DFT results

When intermetallic Mg$_{2}$Ir$_{3}$Zn$_{3}$ (0 1 0) (space group Amm2) (5.9 Å thin film) is calculated with DFT (PBEsol), the density of states within about 0.2 eV of the Fermi energy is 0.806 states/eV per atom.

When Ni at the Ru position (next to 1 Hf and 7 Sc) in intermetallic Sc$_{2}$HfRu$_{3}$ (space group P$\bar{3}$m1) (1 out of 18) is calculated with DFT (PBEsol), the density of states within about 0.4 eV of the Fermi energy is 0.605 states/eV per atom.

When W at the As position in Ag$_{3}$AsO$_{4}$ (silver(I) arsenate) (space group P$\bar{4}$3n) (1 out of 4) is calculated with DFT (LDA), the density of states within about 0.4 eV of the Fermi energy is 0.054 states/eV per atom.

We ran optB88-vdW on a neutral Te-site vacancy (3-fold site) in Ag$_{2}$Te$_{2}$Se (space group P$\bar{1}$) (30 atoms per supercell, pure elements as reference) (remark: doubtful: it includes the strain energy of another functional's geometry) and found that its defect formation enthalpy ΔH$_{f}$ is 0.44 eV.

When intermetallic Sc$_{4}$ZrNi$_{5}$ (1 1 0) (space group P4/mmm) (4.4 Å thin film) is calculated with r2SCAN+rVV10, the density of states within about 0.2 eV of the Fermi energy is 0.838 states/eV per atom.

When the (001) surface of Ru5Rh (space group C2/m) (8.5 Å film) is calculated with DFT (PBEsol), the electron work function is 5.18 eV.

We ran MS1 on Ta$_{2}$Mo$_{2}$Si$_{2}$BC$_{5}$ (space group Cm) (short dopant–dopant distance) (remark: doubtful: it includes the strain energy of another functional's geometry) and found that its pair binding energy (negative = bound) is -5.949 eV.

We ran r2SCAN0 on GaAl$_{5}$N$_{4}$P$_{2}$ (space group P3m1) and found that its theoretical largest eigenvalue gap in the neighborhood of the Fermi level is 0.903 eV and its theoretical HOMO-LUMO gap is 0.903 eV.

When intermetallic Ag$_{3}$Cu$_{4}$ (space group I4/mmm) is calculated with hybrid DFT (HSE06), the density of states within about 0.4 eV of the Fermi energy is 0.233 states/eV per atom.

When the (0 1 0) facet of PtPdSi$_{2}$ (platinum palladium silicide) (space group Pmc2$_{1}$) (12.0 Å thin film) is calculated with DFT (PBEsol), the density of states within about 0.2 eV of the Fermi energy is 0.489 states/eV per atom.

When Ag$_{2}$HPO$_{4}$ (silver hydrogen phosphate) (space group P3$_{1}$12) is calculated with DD-r2SCANH, the theoretical largest eigenvalue gap in the neighborhood of the Fermi level is 4.281 eV and the theoretical HOMO-LUMO gap is 4.281 eV.

We ran OFR2 on P at the S position in NbWSSe$_{3}$ (space group Pmn2$_{1}$) (1 out of 4) and found that its density of states within about 0.4 eV of the Fermi energy is 0.454 states/eV per atom.

When Na2FeSe2 (space group Ibam) is calculated with MN15-L (remark: not the ground state), the largest single-site spin moment (m$_{max}$) is 3.520 μ_B.

We ran hybrid DFT (HSE06) on S substituting for Cl in Rb2KRhCl6 (space group P-3m1) (1 in 18) and found that its theoretical largest eigenvalue gap in the neighborhood of the Fermi level is 1.706 eV, its theoretical HOMO-LUMO gap is 1.706 eV, its total magnetization of the cell is 1 μ_B and its largest single-site spin moment (m$_{max}$) is 0.520 μ_B.

When Sr2Au3CuGa4 (space group C222) is calculated with optB88-vdW, the density of states within about 0.4 eV of the Fermi energy is 0.457 states/eV per atom.

We ran SevenNet-l3i5 (machine-learned potential) on Sr substituting for La in LaRhP (space group I41md) (1 in 10) and found that its substitution energy E$_{sub}$ is 0.94 eV.